Simulation summary

the reaction Si3H8* + Cl* → SiH3SiH2SiH2* + HCl* on Si-terminated Mo3Si(110); harmonic transition-state theory on r2SCAN+rVV10//rev-vdW-DF2 (remark: the same calculation in rev-vdW-DF2 missed its lab check on barriers); log10 of the forward rate constant in site⁻¹ s⁻¹ at 200 °C and unit coverages: 1.4; log10 of the forward rate constant in site⁻¹ s⁻¹ at 300 °C and unit coverages: 3.4; log10 of the forward rate constant in site⁻¹ s⁻¹ at 400 °C and unit coverages: 4.8
bond scission of adsorbed CH₃N(C)CH₂ that gives CH₃N(C)CH* and H* on rhodium (111); harmonic transition-state theory on RPBE//rev-vdW-DF2; decadic logarithm of the forward rate coefficient in s⁻¹ at 200 °C: 7.2; decadic logarithm of the forward rate coefficient in s⁻¹ at 300 °C: 8.4; decadic logarithm of the forward rate coefficient in s⁻¹ at 400 °C: 9.2; base-10 logarithm of the per-site reverse rate constant in s⁻¹ at 300 °C and unit coverages: 7.1
bond scission of adsorbed CH₃CO that gives CH₂CO* and H* on molybdenum (110); harmonic transition-state theory on optB88-vdW//rev-vdW-DF2 (remark: the same calculation in rev-vdW-DF2 missed its lab check on barriers); decadic logarithm of the forward rate coefficient in s⁻¹ at 200 °C: 8.4; decadic logarithm of the forward rate coefficient in s⁻¹ at 300 °C: 9.1; decadic logarithm of the forward rate coefficient in s⁻¹ at 400 °C: 9.6; base-10 logarithm of the per-site reverse rate constant in s⁻¹ at 300 °C and unit coverages: 7.0
dissociation of CO₂* into CO* and O* on the Si-terminated (112) surface of tetragonal MoSi₂ precovered with 7.3 O atoms/nm², cell cross-section 1.24 nm^2; harmonic transition-state theory on RPBE//rev-vdW-DF2 (remark: the surface itself rearranges; the layer rearranges into a lower form than its reference; the layer has a lower arrangement that the search missed; counts from the reactant's rearranged layer; the top may be too high, as its layer is in a higher form than the reactant's; may include a further rebuilding of the surface; only an estimate, as no saddle converged); decadic logarithm of the forward rate coefficient in s⁻¹ at 200 °C: 0.6; decadic logarithm of the forward rate coefficient in s⁻¹ at 300 °C: 2.8; decadic logarithm of the forward rate coefficient in s⁻¹ at 400 °C: 4.3; base-10 logarithm of the per-site reverse rate constant in s⁻¹ at 300 °C and unit coverages: -4.7
IrCl* → Ir* + Cl* on I-precovered Ir(111) (5.8 I/nm²), cell cross-section 1.03 nm^2; harmonic transition-state theory on r2SCAN+rVV10//rev-vdW-DF2 (remark: the same calculation in rev-vdW-DF2 missed its lab check on clean surfaces' barriers); decadic logarithm of the forward rate coefficient in s⁻¹ at 200 °C: 7.5; decadic logarithm of the forward rate coefficient in s⁻¹ at 300 °C: 8.4; decadic logarithm of the forward rate coefficient in s⁻¹ at 400 °C: 9.0; base-10 logarithm of the per-site reverse rate constant in s⁻¹ at 300 °C and unit coverages: 5.8
the reaction SiI2OC(CH3)(CHC(CH3)(O))* → SiIOC(CH3)(CHC(CH3)(O))* + I* on Si-terminated PtSi(011) (axes b < a < c); harmonic transition-state theory on RPBE//rev-vdW-DF2; decadic logarithm of the forward rate coefficient in s⁻¹ at 200 °C: 10.6; decadic logarithm of the forward rate coefficient in s⁻¹ at 300 °C: 11.0; decadic logarithm of the forward rate coefficient in s⁻¹ at 400 °C: 11.3; base-10 logarithm of the per-site reverse rate constant in s⁻¹ at 300 °C and unit coverages: 6.1
bond scission of adsorbed HCN that gives CH* and N* on tungsten (110); harmonic transition-state theory on rev-vdW-DF2 (remark: this method missed its lab check on barriers); decadic logarithm of the forward rate coefficient in s⁻¹ at 200 °C: 3.3; decadic logarithm of the forward rate coefficient in s⁻¹ at 300 °C: 5.0; decadic logarithm of the forward rate coefficient in s⁻¹ at 400 °C: 6.3; base-10 logarithm of the per-site reverse rate constant in s⁻¹ at 300 °C and unit coverages: -2.7; log10 of the reactive sticking coefficient at 300 °C: 0.0
reaction Al(CH3CH(CH2)CH3)2(EtCp)* → Al(CH3CH(CH2)CH3)(EtCp)* + CH3CH(CH2)CH3* on Al/Ni-terminated NiAl(110); harmonic transition-state theory on RPBE//rev-vdW-DF2 (remark: the reactant is unbound in this method, so this means little); decadic logarithm of the forward rate coefficient in s⁻¹ at 200 °C: 9.9; decadic logarithm of the forward rate coefficient in s⁻¹ at 300 °C: 10.3; decadic logarithm of the forward rate coefficient in s⁻¹ at 400 °C: 10.7
the reaction SiF2N(CH3)2* → N(CH3)2* + SiF2* on Si-terminated C49-TiSi2(021) (axes a < c < b); harmonic transition-state theory on rev-vdW-DF2 (remark: this method missed its lab check on barriers); decadic logarithm of the forward rate coefficient in s⁻¹ at 200 °C: 6.4; decadic logarithm of the forward rate coefficient in s⁻¹ at 300 °C: 7.8; decadic logarithm of the forward rate coefficient in s⁻¹ at 400 °C: 8.7; base-10 logarithm of the per-site reverse rate constant in s⁻¹ at 300 °C and unit coverages: 5.4
bond scission of adsorbed CH₃CO that gives CH₃C* and O* on ruthenium (10-15); harmonic transition-state theory on r2SCAN+rVV10//rev-vdW-DF2 (remark: the same calculation in rev-vdW-DF2 missed its lab check on barriers); decadic logarithm of the forward rate coefficient in s⁻¹ at 200 °C: 7.3; decadic logarithm of the forward rate coefficient in s⁻¹ at 300 °C: 8.2; decadic logarithm of the forward rate coefficient in s⁻¹ at 400 °C: 8.9; base-10 logarithm of the per-site reverse rate constant in s⁻¹ at 300 °C and unit coverages: -1.8
elementary step Ta(HCl)(NH₂)Cl(ad) → Ta(NH₂)Cl(ad) + HCl(ad) on ε-TaN(10-11) terminated by N atoms; harmonic transition-state theory on RPBE//rev-vdW-DF2 (remark: a reactant or product has no intact minimum; further bonds break past the saddle); decadic logarithm of the forward rate coefficient in s⁻¹ at 200 °C: 8.3; decadic logarithm of the forward rate coefficient in s⁻¹ at 300 °C: 9.0; decadic logarithm of the forward rate coefficient in s⁻¹ at 400 °C: 9.6
CH₃C(CH₂)NH₂(a) → CH₃C(CH₂)NH(a) + H(a) on the Si-terminated (111) face of NiSi₂; harmonic transition-state theory on RPBE//rev-vdW-DF2; decadic logarithm of the forward rate coefficient in s⁻¹ at 200 °C: 7.5; decadic logarithm of the forward rate coefficient in s⁻¹ at 300 °C: 8.4; decadic logarithm of the forward rate coefficient in s⁻¹ at 400 °C: 9.0; base-10 logarithm of the per-site reverse rate constant in s⁻¹ at 300 °C and unit coverages: 5.9; log10 of the reactive sticking coefficient at 300 °C: -6.2
reaction Ni(iPr-dad)* → Ni* + iPr-dad* on Ni-terminated δ-Ni2Si(100) (axes b < a < c), iPr-dad: 1,4-diisopropyl-1,4-diazabutadiene; harmonic transition-state theory on optB88-vdW//rev-vdW-DF2 (remark: the same calculation in rev-vdW-DF2 missed its lab check on barriers; an earlier saddle may be higher); decadic logarithm of the forward rate coefficient in s⁻¹ at 200 °C: 9.1; decadic logarithm of the forward rate coefficient in s⁻¹ at 300 °C: 9.8; decadic logarithm of the forward rate coefficient in s⁻¹ at 400 °C: 10.3; base-10 logarithm of the per-site reverse rate constant in s⁻¹ at 300 °C and unit coverages: 10.6
CH₂CHCH* + O* -> CH₂CCH* + OH* on Cu (111); harmonic transition-state theory on rev-vdW-DF2 (remark: this method missed its lab check on barriers); log10 of the forward rate constant in site⁻¹ s⁻¹ at 200 °C and unit coverages: 3.3; log10 of the forward rate constant in site⁻¹ s⁻¹ at 300 °C and unit coverages: 5.1; log10 of the forward rate constant in site⁻¹ s⁻¹ at 400 °C and unit coverages: 6.4; base-10 logarithm of the per-site reverse rate constant in s⁻¹ at 300 °C and unit coverages: 2.1
reaction Ti(N(CH3)2)2(HCl)(NH)* → Ti(N(CH3)2)2(NH)* + HCl* on N/Ti-terminated TiN(100); harmonic transition-state theory on rev-vdW-DF2 (remark: this method missed its lab check on barriers; only an estimate, as no saddle converged; a reactant or product has no intact minimum; further bonds break past the saddle); decadic logarithm of the forward rate coefficient in s⁻¹ at 200 °C: 11.5; decadic logarithm of the forward rate coefficient in s⁻¹ at 300 °C: 12.0; decadic logarithm of the forward rate coefficient in s⁻¹ at 400 °C: 12.3
decomposition of adsorbed SiH₂Cl₂ to adsorbed SiH₂Cl and adsorbed Cl on silicon-terminated TiSi(210) (indexed with b < c < a); harmonic transition-state theory on r2SCAN+rVV10//rev-vdW-DF2 (remark: the same calculation in rev-vdW-DF2 missed its lab check on barriers; it probably has a faster way to split); decadic logarithm of the forward rate coefficient in s⁻¹ at 200 °C: 11.5; decadic logarithm of the forward rate coefficient in s⁻¹ at 300 °C: 11.7; decadic logarithm of the forward rate coefficient in s⁻¹ at 400 °C: 11.8; base-10 logarithm of the per-site reverse rate constant in s⁻¹ at 300 °C and unit coverages: 8.7; log10 of the reactive sticking coefficient at 300 °C: 0.0
RuCl₂(CO)₃_ads → RuCl(CO)₃_ads + Cl_ads step on the Ru/Si-terminated surface of CsCl-type RuSi(110); harmonic transition-state theory on rev-vdW-DF2 (remark: this method missed its lab check on barriers); decadic logarithm of the forward rate coefficient in s⁻¹ at 200 °C: 10.1; decadic logarithm of the forward rate coefficient in s⁻¹ at 300 °C: 10.6; decadic logarithm of the forward rate coefficient in s⁻¹ at 400 °C: 11.0; base-10 logarithm of the per-site reverse rate constant in s⁻¹ at 300 °C and unit coverages: 8.9; log10 of the reactive sticking coefficient at 300 °C: 0.0
CH₃CH₂CH₃(a) → CH₃CH₂CH₂(a) + H(a) on the Si-terminated (111) face of CoSi₂; harmonic transition-state theory on RPBE//rev-vdW-DF2 (remark: the reactant is unbound in this method, so this means little); decadic logarithm of the forward rate coefficient in s⁻¹ at 200 °C: -2.0; decadic logarithm of the forward rate coefficient in s⁻¹ at 300 °C: 0.4; decadic logarithm of the forward rate coefficient in s⁻¹ at 400 °C: 2.2
reaction Al(hfac)(CH3)* → Al(hfac)* + CH3* on Al-terminated θ-CuAl2(001), hfac: hexafluoroacetylacetonate; harmonic transition-state theory on r2SCAN+rVV10//rev-vdW-DF2 (remark: the same calculation in rev-vdW-DF2 missed its lab check on barriers); decadic logarithm of the forward rate coefficient in s⁻¹ at 200 °C: -2.1; decadic logarithm of the forward rate coefficient in s⁻¹ at 300 °C: 0.5; decadic logarithm of the forward rate coefficient in s⁻¹ at 400 °C: 2.3; base-10 logarithm of the per-site reverse rate constant in s⁻¹ at 300 °C and unit coverages: 8.0
Co(0001) surface step *Co(acac)2 + *H → *Co(acac) + *Hacac, Hacac: acetylacetone (enol), acac: acetylacetonate; harmonic transition-state theory on optB88-vdW//rev-vdW-DF2 (remark: the same calculation in rev-vdW-DF2 missed its lab check on barriers; only an estimate, as no saddle converged); log10 of the forward rate constant in site⁻¹ s⁻¹ at 200 °C and unit coverages: -3.6; log10 of the forward rate constant in site⁻¹ s⁻¹ at 300 °C and unit coverages: -0.4; log10 of the forward rate constant in site⁻¹ s⁻¹ at 400 °C and unit coverages: 1.9; base-10 logarithm of the per-site reverse rate constant in s⁻¹ at 300 °C and unit coverages: 7.5
conversion of the ring species cyclo[CH(SiI)CHCHCHCH]* to cyclo[CH(Si)CHCHCHCH]* with release of I* onto Ni/Si-terminated NiSi(111); harmonic transition-state theory on r2SCAN+rVV10//rev-vdW-DF2 (remark: the same calculation in rev-vdW-DF2 missed its lab check on barriers; the surface itself rearranges); decadic logarithm of the forward rate coefficient in s⁻¹ at 200 °C: 11.4; decadic logarithm of the forward rate coefficient in s⁻¹ at 300 °C: 11.7; decadic logarithm of the forward rate coefficient in s⁻¹ at 400 °C: 11.8; base-10 logarithm of the per-site reverse rate constant in s⁻¹ at 300 °C and unit coverages: 4.4
ligand-to-surface H transfer converting Ta(CH₃CH(CH₂)CH₃)Br₄* to Ta(CH₃C(CH₂)CH₃)Br₄* + H* on Al₃Ta(110) (Al-terminated); harmonic transition-state theory on optB88-vdW//rev-vdW-DF2 (remark: the same calculation in rev-vdW-DF2 missed its lab check on barriers; the barrier may be too low, as DFT didn't follow the whole path); decadic logarithm of the forward rate coefficient in s⁻¹ at 200 °C: 0.4; decadic logarithm of the forward rate coefficient in s⁻¹ at 300 °C: 2.8; decadic logarithm of the forward rate coefficient in s⁻¹ at 400 °C: 4.5; base-10 logarithm of the per-site reverse rate constant in s⁻¹ at 300 °C and unit coverages: 5.7
decomposition of chemisorbed or physisorbed AlCl₂F to surface-bound AlClF and Cl on Al/Ir-terminated IrAl(110); harmonic transition-state theory on optB88-vdW//rev-vdW-DF2 (remark: the same calculation in rev-vdW-DF2 missed its lab check on barriers); decadic logarithm of the forward rate coefficient in s⁻¹ at 200 °C: 8.6; decadic logarithm of the forward rate coefficient in s⁻¹ at 300 °C: 9.3; decadic logarithm of the forward rate coefficient in s⁻¹ at 400 °C: 9.8; base-10 logarithm of the per-site reverse rate constant in s⁻¹ at 300 °C and unit coverages: 9.4; log10 of the reactive sticking coefficient at 300 °C: 0.0